{"formula": "Ni3GaTe2", "sg": "P63/mmc", "xc": "r2SCAN+rVV10", "ħω_p (largest principal component) [eV]": 4.79, "mean plasma frequency ω_p,∥ parallel to the layers [eV]": 4.79}
{"formula": "InAl2As3", "sg": "Imm2", "xc": "r2SCAN+rVV10", "formation energy ΔE_cp relative to the most competing phases [meV atom⁻¹]": 4}
{"formula": "lutetium orthophosphate", "sg": "P6_222", "xc": "r2SCAN", "magnetic moment per atom [Bohr magnetons per atom]": 0.0}
{"formula": "Ca3GaN3", "sg": "Cm", "xc": "r2SCAN", "volume per atom [Å³/atom]": 15}
{"formula": "Ti2O3S", "sg": "C2/m", "xc": "r2SCAN", "E_f [eV/atom]": -2.8}
{"formula": "CdSn4Te5", "sg": "P3m1", "xc": "r2SCAN+rVV10", "static ε_r": 72}
{"formula": "LiCa3RuO6", "sg": "R-3c", "xc": "r2SCAN", "calculated direct gap E_g^dir [eV]": 1.55}
{"formula": "potassium iodate", "sg": "Cm", "xc": "r2SCAN", "E_f [eV/atom]": -1.0, "experiment": "KIO3 (P1): formation enthalpy = -501.4 kJ/mol (298 K)"}
{"formula": "Tl2SiCl6", "sg": "Fm-3m", "case": "temperature: 600, doping: 21", "xc": "scattering in proportion to the density of states in r2SCAN", "Seebeck coefficient at 600 K and a hole concentration of 10²¹ cm⁻³ with a scattering rate proportional to the density of states [μV K⁻¹]": 47}
{"formula": "Zn2In2S5", "sg": "R3m", "xc": "r2SCAN+rVV10", "remark": "or more", "largest principal effective mass of holes [m_e]": 50}
{"formula": "zinc tin antimonide", "sg": "I-42d", "xc": "r2SCAN", "E_f [eV/atom]": -0.1}
{"formula": "B2 NiGa", "sg": "Pm-3m", "xc": "r2SCAN", "magnetic moment per atom [Bohr magnetons per atom]": 0.0}
{"formula": "WMoTe4", "sg": "Pmma", "xc": "r2SCAN+D4", "volume per atom [Å³/atom]": 26}
{"formula": "CsNa2BP2", "sg": "I4/mmm", "xc": "r2SCAN+rVV10", "bulk modulus B [GPa]": 26}
{"formula": "Rb2NiCl6", "sg": "Fm-3m", "xc": "the Bethe-Salpeter equation (on r2SCAN's bands)", "lowest singlet exciton binding energy from the Bethe–Salpeter equation [eV]": 0.911, "energy of the first bright exciton relative to the lowest singlet exciton [meV]": 864, "ΔE_ST [meV]": 286.6}
{"formula": "CsCu2Cl3", "sg": "Cmcm", "xc": "r2SCAN", "magnetic moment per atom [Bohr magnetons per atom]": 0.0}
{"formula": "Y2IrPtP2", "sg": "Imm2", "case": "NM calculation", "xc": "r2SCAN", "E_f [eV/atom]": -1.4}
{"formula": "sodium thioarsenate", "sg": "I-43m", "xc": "a fit to the RPA's screening (on r2SCAN's bands)", "screening parameter [Å⁻¹]": 1.19}
{"formula": "Bi2CdZrO6", "sg": "R3", "xc": "HSE06", "E_f [eV/atom]": -1.8}
{"formula": "Na3Ag3As2", "sg": "R-3m", "xc": "PBE", "crystal density [g/cm³]": 4.71, "formation energy ΔE_cp relative to the most competing phases [meV atom⁻¹]": 9, "cohesive energy E_c [eV/atom]": 2.38}
{"formula": "CuI", "sg": "P4/nmm", "xc": "derived from a calculation of effective masses (r2SCAN on HSE06+D3's structure, without spin-orbit coupling)", "r²SCAN mean in-plane hole mass [m_e]": 0.64}
{"formula": "Li4Sr3Si2N6", "sg": "C2/m", "xc": "r2SCAN", "conduction-band density of states effective mass [m_e]": 1.34, "minimum directional electron effective mass [m_e]": 0.33, "effective electron mass m_n* in the direction of largest mass [m_e]": 3.50, "interband spacing to the next-higher band at the electron band edge [eV]": 1.43, "hole DOS mass [m_e]": 2.29, "minimum eigenvalue of the hole effective-mass tensor [m_e]": 0.58}
{"formula": "Nd3AgSiS7", "sg": "P6_3", "xc": "r2SCAN", "optical dielectric constant": 6.83}
{"formula": "thallous oxide", "sg": "R-3m", "xc": "r2SCAN", "optical dielectric constant": 11.85}